Computed values

DFT-PBEsol predicts that Mg5Zn2O7 [#166] (-1.5% strain applied along the [11-20] axis) has an average volume per atom of 9 Å^3/atom. DFT-PBEsol predicts that HfZr4C2N3 [#160] (at 8 GPa) has an average volume per atom of 12 Å^3/atom. DFT-PBE predicts that TiTa2Si6 [C222] has an average volume per atom of 14 Å^3/atom. EAM (force field) gives WCuAl4 [#67] (remark: doubtful: it relaxed to a cell whose proportions differ from the given one's by over 8%) an average volume per atom of 18 Å^3/atom. DFT-PBE predicts that BaCuGaP2 [#119] has an average volume per atom of 21 Å^3/atom. PET-MAD-S 1.6 (machine-learned potential) predicts that W3AlC2 [#194] has an average volume per atom of 12 Å^3/atom. DFT-PBE gives PdNi3GeSi3 [Pm] (-0.75% biaxial strain in the (100) plane) an average volume per atom of 13 Å^3/atom. DFT-PBEsol predicts that CrTi2VC4 [#12] has an average volume per atom of 9 Å^3/atom. rev-vdW-DF2 gives CdSnO2 [#99] an average volume per atom of 17 Å^3/atom. SevenNet-l3i5 (machine-learned potential) gives CdZnTe2 [#156] (-0.8% strain applied along the [1-100] axis) an average volume per atom of 33 Å^3/atom. GFN1-xTB (tight binding) predicts that Ti2NbVN4 [#12] ((100) biaxial strain, ε = +0.8%) has an average volume per atom of 8 Å^3/atom. SevenNet-0 (machine-learned potential) gives Ta2V3Si [#194] ((0001) biaxial strain, ε = +1.5%) an average volume per atom of 15 Å^3/atom.